Te11Se [C2], -2% biaxial strain in the (001) plane
functional: DFT (PBEsol)
largest Te–ligand distance in the first coordination shell: 2.921 Å
ε⊥ (normal to the (001) plane): 2.948 %

cubic RbGeBr3
functional: r2SCAN meta-GGA
conduction-band effective mass: 0.10 m0